DFT results

| compound | system | method | remark | Eb (Marcus), electron capture, q = +2 [eV] |
|---|---|---|---|---|
| monoclinic hafnia | Te at the O position (Te_O), O sublattice position coordinated by 3 Hf atoms, mean separation 2.08 Å, total spin magnetization 0 μB (charge state +2), 1 μB (charge state +1) | HISS | it has rearranged away from the named sites; one charge is never the lowest (negative U); such barriers missed their lab check, and real ones can be far lower | 0.14 |